Compound  Space group  Case  Functional  Average DOS within approximately ±0.4 eV of the Fermi level [states/eV per atom]
Ir₄ScLa₂Sb₃  C222  Cu incorporated on the Ir sublattice (Cu_Ir) (site 1 of 3), 1 out of 12  optB86b-vdW  0.622
Ga₈NiLa₂  Cmmm  -  DFT (PBEsol)  0.423